Ir5ZnAl4 (P4/mmm); DFT-r2SCAN; Im ε_inter at ħω = 3 eV: 12; Im ε_inter at ħω = 5 eV: 7.6
BaCa4Mg (P4/mmm, no. 123); DFT-r2SCAN; Im ε_inter at ħω = 3 eV: 3.3; Im ε_inter at ħω = 5 eV: 3.0
Co2NiAl (I-4m2, no. 119); DFT-r2SCAN; Im ε_inter at ħω = 3 eV: 10; Im ε_inter at ħω = 5 eV: 6.1
CoPt2S4 (Imma, no. 74); DFT-r2SCAN; Im ε_inter at ħω = 3 eV: 10; Im ε_inter at ħω = 5 eV: 5.5
ordered Ba0.5Ca0.5Ag2 (P6/mmm, no. 191); DFT-r2SCAN; Im ε_inter at ħω = 0.5 eV: 43; Im ε_inter at ħω = 0.75 eV: 34; Im ε_inter at ħω = 1 eV: 15; Im ε_inter at ħω = 1.25 eV: 20; Im ε_inter at ħω = 1.5 eV: 23; Im ε_inter at ħω = 2 eV: 11
Ca2LaIn3 (Cmmm, no. 65); DFT-r2SCAN; Im ε_inter at ħω = 3 eV: 9.5; Im ε_inter at ħω = 5 eV: 4.3
Au4Sn2GeBi (I4/mmm, no. 139); DFT-r2SCAN; Im ε_inter at ħω = 0.5 eV: 120; Im ε_inter at ħω = 0.75 eV: 52; Im ε_inter at ħω = 1 eV: 33; Im ε_inter at ħω = 1.25 eV: 25; Im ε_inter at ħω = 1.5 eV: 23; Im ε_inter at ħω = 2 eV: 21
NbCoGa (P63/mmc, no. 194); DFT-r2SCAN; Im ε_inter at ħω = 3 eV: 15; Im ε_inter at ħω = 5 eV: 9.9